Within DFT-r2SCAN, neutral Au<sub>Ca</sub> in Ca<sub>2</sub>Pd<sub>3</sub>AuGa<sub>4</sub> (P-4m2) (calculated in a cell of 30 atoms) is found to have an average outward displacement of the defect's nearest neighbors of -0.017 Å and a maximum atomic displacement in the host lattice of 0.223 Å.
Neutral V<sub>Cr</sub> in chromium disilicide (CrSi<sub>2</sub>) (Fddd) (calculated in a cell of 36 atoms) was studied in DFT-r2SCAN, where its average outward displacement of the defect's nearest neighbors equals -0.041 Å and its maximum atomic displacement in the host lattice equals 0.089 Å.
Neutral Ca<sub>Ag</sub> in Ca<sub>4</sub>Pt<sub>3</sub>Ag (R-3m) (calculated in a cell of 32 atoms) was studied in DFT-r2SCAN, where its average outward displacement of the defect's nearest neighbors equals 0.013 Å and its maximum atomic displacement in the host lattice equals 0.140 Å.
Neutral V<sub>Zn</sub> in CaZnSbH (P3m1) (calculated in a cell of 36 atoms) was studied in DFT-r2SCAN, where its average outward displacement of the defect's nearest neighbors equals 0.162 Å and its maximum atomic displacement in the host lattice equals 0.260 Å.
Neutral Zn<sub>Ga</sub> in RhZn<sub>2</sub>Ga (P6<sub>3</sub>/mmc) (calculated in a cell of 32 atoms) was studied in DFT-r2SCAN, where its average outward displacement of the defect's nearest neighbors equals 0.039 Å and its maximum atomic displacement in the host lattice equals 0.039 Å.
Neutral V<sub>Pd</sub> in Y<sub>3</sub>Pd<sub>2</sub>Si<sub>3</sub> (P2<sub>1</sub>/m) (calculated in a cell of 32 atoms) was studied in DFT-r2SCAN, where its average outward displacement of the defect's nearest neighbors equals 0.057 Å and its maximum atomic displacement in the host lattice equals 0.168 Å.
Within DFT-r2SCAN, neutral V<sub>C</sub> (site 3 of 3) in Ti<sub>3</sub>Mo<sub>2</sub>Al<sub>2</sub>C<sub>3</sub> (R3m) (calculated in a cell of 40 atoms) is found to have an average outward displacement of the defect's nearest neighbors of 0.006 Å and a maximum atomic displacement in the host lattice of 0.075 Å.
Within DFT-r2SCAN, neutral V<sub>N</sub> (site 6 of 8) in Sc<sub>2</sub>In<sub>3</sub>Ga<sub>3</sub>N<sub>8</sub> (Cm) (calculated in a cell of 32 atoms) is found to have an average outward displacement of the defect's nearest neighbors of -0.059 Å and a maximum atomic displacement in the host lattice of 0.206 Å.
Within DFT-r2SCAN, a neutral Ca vacancy in CaAg5In (I-4m2) (28-atom cell) is found to have an average outward displacement of the defect's nearest neighbors of -0.061 Å and a maximum atomic displacement in the host lattice of 0.194 Å.
A neutral Pt vacancy in Mn2FePt2Ni7 (Cmmm) (24-atom cell) was studied in DFT-r2SCAN, where its average outward displacement of the defect's nearest neighbors equals -0.044 Å and its maximum atomic displacement in the host lattice equals 0.104 Å.
Neutral V<sub>Hf</sub> (site 2 of 4) in Hf<sub>4</sub>TaNb<sub>3</sub>N<sub>8</sub> (Pm) (calculated in a cell of 32 atoms) was studied in DFT-r2SCAN, where its average outward displacement of the defect's nearest neighbors equals 0.073 Å and its maximum atomic displacement in the host lattice equals 0.102 Å.
Neutral V<sub>Cs</sub> in Cs<sub>2</sub>CaMnF<sub>6</sub> (Fm-3m) (calculated in a cell of 30 atoms) was studied in DFT-r2SCAN, where its average outward displacement of the defect's nearest neighbors equals 0.042 Å and its maximum atomic displacement in the host lattice equals 0.160 Å.
Within DFT-PBEsol, a neutral Ag-on-Y antisite in Y2AgGa9 (P4/mmm) (24-atom cell) is found to have an average outward displacement of the defect's nearest neighbors of -0.045 Å and a maximum atomic displacement in the host lattice of 0.960 Å.
Neutral V<sub>O</sub> (2-fold site) in Hg<sub>2</sub>ZnO<sub>3</sub> (Cmc2<sub>1</sub>) (calculated in a cell of 36 atoms) was studied in DFT-r2SCAN, where its average outward displacement of the defect's nearest neighbors equals 0.311 Å and its maximum atomic displacement in the host lattice equals 0.458 Å.
A neutral Al-on-Mo antisite in Mo2Al (P-3m1) (27-atom cell) was studied in DFT-r2SCAN, where its average outward displacement of the defect's nearest neighbors equals 0.015 Å and its maximum atomic displacement in the host lattice equals 0.136 Å.
Neutral V<sub>Be</sub> in KBe<sub>4</sub>As<sub>3</sub> (P4/mmm) (calculated in a cell of 32 atoms) was studied in DFT-r2SCAN, where its average outward displacement of the defect's nearest neighbors equals -0.023 Å and its maximum atomic displacement in the host lattice equals 0.104 Å.